{"formula": "4H-carborundum", "case": "pair made of antisite Si on the C sublattice and an interstitial H atom, 4H polytype, charge 0, spin 1/2, on the hexagonal site of C, about Cs symmetry, nucleus: Si with 1 H at 1.66 Å and 4 Si at 2.15 to 2.19 Å, part of the defect, 1.66 Å from the atom with the most spin", "xc": "DD-PBE0 on HSE06 geometries", "remark": "this charge is never the stable one", "spin density integrated over the atom's Voronoi cell [electrons]": 0.128}
{"formula": "monoclinic HfO2", "sg": "P21/c", "case": "vacancy of O next to interstitial H, charge -2, spin 1/2, on the O site with 4 Hf at a mean 2.20 Å, about C1 symmetry, nucleus: Hf with 7 O at 2.05 to 2.33 Å and 1 H at 2.49 Å, 5.67 Å from the atom with the most spin", "xc": "HSE", "spin density integrated over the atom's Voronoi cell [electrons]": 0.001}
{"formula": "diamond cubic Si", "sg": "Fd-3m", "case": "Ge on Si's site next to interstitial H, charge 0, spin 1/2, about C3v symmetry, nucleus: Ge with 1 H at 1.71 Å and 3 Si at 2.36 Å, part of the defect and with the most spin", "xc": "PBEsol on HSE06 geometries", "remark": "this charge is never the stable one; probably depends on the cell's size", "spin density integrated over the atom's Voronoi cell [electrons]": 0.115}